At the r2SCAN meta-GGA level, the 193Ir Mössbauer spectrum of CaIrZnAl [C2/m] shows a Mössbauer quadrupole splitting of iridium of -0.73 mm/s, an electric field gradient (EFG) Vzz at iridium nuclei of -4.76 ×10²¹ V/m² and an iridium electric field gradient (EFG) asymmetry parameter of 0.03.

At the r2SCAN meta-GGA level, the 197Au Mössbauer spectrum of tetragonal Y2Pt4AuGe3 [P-4m2] shows a Mössbauer quadrupole splitting of gold of -1.66 mm/s, an electric field gradient (EFG) Vzz at gold nuclei of -15.7 ×10²¹ V/m² and a gold electric field gradient (EFG) asymmetry parameter of 0.00.